First-principles data

hydrolytic Si–N scission by the acid H3O⁺(aq) in a Si(NH2)(OH)2-NH2 cluster representing silicon nitride, explicit solvation by 3 further H2O, 1 mol dm⁻³ etchant, by an associative mechanism
functional: LC-ωPBE-D3(BJ)/SMD//B3LYP-D4
remark: this method missed its lab check; the change with temperature is unreliable; ωB97M-V's Si-N barriers are far below those from measured etch rates
per-bond log10 TST rate (rate in s⁻¹) for 1 M etchant at T = 80 °C: 7.7
per-bond log10 TST rate (rate in s⁻¹) for 1 M etchant at T = 160 °C: 8.8

TiN(111) having a complete layer of O at the next N positions with H on one O in three, as against amorphous HfO2 with 6.7 OH/nm², initial uptake of MoO2Cl2 after the inhibitor acetylacetone (enol) (100 Pa; a full layer wherever it stays), precursor supplied at 10 Pa
functional: transition-state theory on r2SCAN+rVV10 (no better than guessing on published processes)
remark: this method missed its lab check on sticking probabilities; first steps on ideal surfaces, not a film's selectivity; one patch of a glass that a learned potential made; the limits are for a further step that takes 1 s or no time; this approach missed its lab check on selectivity; uptake on HfO2 is rough; uptake on oxidised TiN is rough
lower end of the estimated range of log10 of the oxidised TiN versus HfO2 uptake-rate ratio at 250 °C: 5.5
lower end of the estimated range of log10 of the oxidised TiN versus HfO2 uptake-rate ratio at 400 °C: 4.4
upper limit of the base-10 logarithm of the uptake rate on oxidised TiN relative to HfO2 at 250 °C: 7.0
upper limit of the base-10 logarithm of the uptake rate on oxidised TiN relative to HfO2 at 400 °C: 6.5